Computed values

HSE06+D3 gives rhombohedral GaSi3Se (space group R3m) a calculated bandgap energy of 0.00 eV. r2SCAN gives NaGdAg3Ir3(SO4)8 (space group C2) a calculated bandgap energy of 1.68 eV. r²SCAN0 gives triclinic KZn7Pd7NbF48 (space group P1) a calculated bandgap energy of 5.08 eV. r2SCAN gives monoclinic NaSiSe2 (space group C2/m) a calculated bandgap energy of 2.64 eV. r2SCAN predicts that rhombohedral ZnWN2 (space group R3m) has a calculated bandgap energy of 0.17 eV. r²SCAN+rVV10 gives trigonal BeCHF2 (space group P-3m1) a calculated bandgap energy of 2.99 eV. r2SCAN gives cubic Rh5Cu3Be8 (space group Pm-3m) a calculated bandgap energy of 0.00 eV. HSE06 predicts that rhombohedral Li2Ca2MgSn2Te6 (space group R3m) has a calculated bandgap energy of 1.14 eV. r2SCAN predicts that hexagonal CsLi6Ti12B32 (space group P6/mmm) has a calculated bandgap energy of 0.00 eV. HSE06 predicts that Be2GeSiN4 (space group I-4) has a calculated bandgap energy of 4.72 eV. r2SCAN predicts that La5Ti2O12 (space group C2/m) has a calculated bandgap energy of 0.00 eV. r2SCAN gives trigonal VSiN3 (space group P-3m1) a calculated bandgap energy of 0.80 eV. HSE06 gives orthorhombic LiCuGaAlS4 (space group P222_1) a calculated bandgap energy of 3.20 eV. r²SCAN+rVV10 predicts that orthorhombic YF3 (space group Pnma) has a calculated bandgap energy of 8.72 eV. HSE06 gives trigonal La9Si6O26 (space group P3) a calculated bandgap energy of 1.71 eV. HSE06 predicts that orthorhombic LaAl3C3 (space group Pnma) has a calculated bandgap energy of 0.44 eV.